Simulation summary

orthorhombic BeB<sub>4</sub>C<sub>2</sub>N<sub>2</sub> (space group Pnma) by a learned potential, on a structure that the potential relaxed and DFT didn't => volume by a learned potential, on a structure that it relaxed and DFT didn't 7.98 Å³ per atom, formation energy by a learned potential, on a structure that it relaxed and DFT didn't -0.595 eV per atom, energy above rivals by a learned potential, on a structure that it relaxed and DFT didn't 94 meV per atom
orthorhombic YMgCo<sub>2</sub> (space group Pmma) by DFT (PBEsol) (remark: the magnetic order is undecided) => magnetic moment 0.6 μB per atom
Mn3Fe (space group Immm), (010) surface by DFT (r2SCAN) => work function 4.5 eV
rhombohedral CoB(0001) surface (space group R-3m), NM calculation by DFT (r2SCAN) => work function 5.1 eV
LaIrO3 (space group Pnma) by G₀W₀@r2SCAN => calculated excess of the least direct gap over the band gap by G0W0, before the exciton 0.00 eV
Gd2RuO5 (space group C2) by DFT (r2SCAN) => formation energy -2.7 eV per atom
Y2CoNi9 (space group Imm2) by DFT (r2SCAN) => magnetic moment 0.4 μB per atom
monoclinic La<sub>2</sub>MgNiO<sub>5</sub> (space group P2<sub>1</sub>/m) by r2SCAN+U => largest atomic moment 1.66 μB, magnetisation 0.00 T, lead of parallel spins over the best other order -79 meV per magnetic atom
rhombohedral Nb<sub>2</sub>Mn<sub>3</sub>Be (space group R-3m), double counting: fixed, bands: pbesol, kelvin: 600 by PBEsol+DMFT at 600 K with a fixed double counting, paramagnetic => paramagnet's gap by DMFT 0.0 eV, mass enhancement by DMFT 1.49, electronic heat capacity coefficient γ by DMFT, per formula unit 25.0 mJ/(mol K²), paramagnet's largest lasting local moment along one axis by DMFT 0.57 μB, largest instantaneous local moment along one axis by DMFT 2.04 μB
hexagonal Fr<sub>2</sub>Te (space group P6<sub>3</sub>/mmc) by hybrid DFT (HSE06) => calculated least direct gap 2.01 eV
tetragonal Co<sub>3</sub>Ga (space group P4/mmm) by DFT (r2SCAN) => magnetisation μ0M in r2SCAN 1.25 T
ZnGaSnSb3 (space group P21) by r2SCAN+rVV10 => volume 30 Å³ per atom
tetragonal BiFeO<sub>4</sub> (space group I4<sub>1</sub>md) by r2SCAN+U => magnetic moment 0.0 μB per atom
orthorhombic Hf<sub>3</sub>Si<sub>5</sub> (space group Cmcm) by DFT (r2SCAN) => volume 16 Å³ per atom
monoclinic AlB<sub>3</sub>O<sub>6</sub> (space group C2/c) by DFT (r2SCAN) => density 3.54 g/cm³, energy above competing phases 99 meV/atom, cohesive energy 6.58 eV/atom
monoclinic LaSc<sub>2</sub>NbS<sub>6</sub> (space group P2<sub>1</sub>/c) by r2SCAN+rVV10 => energy above competing phases 75 meV/atom, cohesive energy 5.83 eV/atom
monoclinic SrCdAlF<sub>7</sub> (space group C2/c) by DFT (r2SCAN) => magnetic moment 0.0 μB per atom
MgNi3P2 (space group C2/m) by DFT (r2SCAN) => formation energy -0.6 eV per atom
trigonal Co<sub>2</sub>CuAl<sub>3</sub> (space group P-3m1) by DFT (r2SCAN) => formation energy -0.4 eV per atom
CuCoF3 (space group C2/m) by r2SCAN+U => density 5.19 g/cm³, energy above competing phases 195 meV/atom
orthorhombic SrCoO<sub>2</sub>F (space group Imm2) by r2SCAN+U => formation energy -2.5 eV per atom
monoclinic NaCa<sub>5</sub>MgNi<sub>3</sub>O<sub>12</sub> (space group C2) by DFT (r2SCAN) => shear modulus 77 GPa, Young's modulus 192 GPa
tetragonal Li<sub>2</sub>MnGe (space group I4/mmm) by DFT (r2SCAN) => magnetic moment 0.0 μB per atom
orthorhombic MnAl<sub>2</sub> (space group Fddd) by the learned potential PET-OMATPES, at its own relaxed structure and not DFT's => volume in a learned potential, at its own relaxed structure 14.01 Å³ per atom, formation energy in a learned potential, at its own relaxed structures -0.225 eV per atom, energy above rivals in a learned potential, at its own relaxed structures 67 meV per atom
zinc-blende AlP (space group F-43m) by LAK => formation energy -0.8 eV per atom; vs expt.: formation enthalpy = -166.5 kJ/mol (single crystal, 298 K)
LaRu2 (space group P63/mmc) by DFT (r2SCAN) => density 10.03 g/cm³, cohesive energy 5.63 eV/atom, states at Fermi level 0.899 per eV per atom
CoNiB (space group Ima2), (233) surface by DFT (r2SCAN) => surface energy 2.6 J/m²
monoclinic Mg<sub>2</sub>Cd<sub>3</sub>S<sub>5</sub> (space group C2) by r2SCAN+rVV10 => density 3.79 g/cm³, energy above competing phases 24 meV/atom, cohesive energy 3.43 eV/atom
monoclinic Bi<sub>2</sub>SnS<sub>5</sub> (space group P2<sub>1</sub>/m) by r2SCAN+rVV10 => density 5.73 g/cm³, energy above competing phases 39 meV/atom, cohesive energy 3.43 eV/atom
tetragonal Cs<sub>2</sub>SbBrCl<sub>5</sub>(112) surface (space group I4<sub>1</sub>/amd) by DFT (r2SCAN) => work function 5.2 eV
triclinic MnAlO<sub>3</sub> (space group P-1) by r2SCAN+U => density 4.58 g/cm³, energy above competing phases 45 meV/atom
VPt2Al3 (space group P212121) by DFT (r2SCAN) => volume 15 Å³ per atom